Simulation summary

MoSeS, sheet
functional: PBE
remark: doubtful
ionization energy: 5.25 eV

chromium molybdenum oxide CrMoO6, sheet, biaxially strained in plane by +0.5%
functional: LDA+U
remark: doubtful
ionization energy: 8.77 eV

HfSn2S4Se2, sheet, biaxially strained in plane by +2.4%
functional: WC
remark: doubtful
ionization energy: 6.55 eV

BiInSe2Te, sheet
functional: LDA
remark: doubtful
ionization energy: 6.20 eV

PbS, sheet
functional: PBE
ionization energy: 4.50 eV

GeSe, sheet, +1.5% biaxial strain in its plane
functional: PBEsol
ionization energy: 4.56 eV

MoWTe4, sheet, +1.5% biaxial strain in its plane
functional: LDA
ionization energy: 5.12 eV

MoCl3, sheet
functional: PBEsol
remark: not the ground state
ionization energy: 5.22 eV